Task: estimate the r²SCAN result for MoWZr [Imma, #74].
Answer: cell volume per atom 18 Å3/atom

Task: estimate the r2SCAN+rVV10 result for InY5Se4 [I4/m, #87].
Answer: cell volume per atom 25 Å3/atom

Task: estimate the r2SCAN+rVV10 result for ordered RbBa0.5Ca0.5Br3 [P2_1/c, #14].
Answer: cell volume per atom 38 Å3/atom

Task: estimate the r²SCAN result for Am4PuO10 [I4/mmm, #139].
Answer: cell volume per atom 13 Å3/atom

Task: estimate the r²SCAN result for OsCd2Na2O6 [C2/m, #12].
Answer: cell volume per atom 14 Å3/atom

Task: estimate the r²SCAN result for ZrScB4 [Immm, #71].
Answer: cell volume per atom 10 Å3/atom

Q: What does r2SCAN+U give for K2UI2Br4 [C2/m]?
A: The cell volume per atom is 40 Å3/atom.

Task: estimate the r2SCAN+rVV10 result for BaCs6O4 [P6_3mc, #186].
Answer: cell volume per atom 28 Å3/atom

Task: estimate the r²SCAN result for VNi2Pd [I4/mmm].
Answer: cell volume per atom 12 Å3/atom

Q: What does r²SCAN give for ZnAuMg2 [P4/mmm, #123]?
A: The cell volume per atom is 17 Å3/atom.

Task: estimate the r2SCAN+U result for MnV5O12 [C2].
Answer: cell volume per atom 14 Å3/atom

Task: estimate the r²SCAN result for Sn2Cu3Sr [C2/m, #12].
Answer: cell volume per atom 21 Å3/atom